Computed values

When O in-diffusion at Si-terminated tetragonal WSi2(112) (O areal density 1.2 nm⁻², from the energetically preferred site in the top 2.15 Å to that 2.15–4.3 Å below the surface) is calculated with BEEF-vdW on rescaled rev-vdW-DF2 geometries (remark: not checked against measurements; a host atom moved far off its site; not the effective barrier, as the route passes a lower minimum that would trap the atom), the ETS − EIS without zero-point energy is 1.30 eV.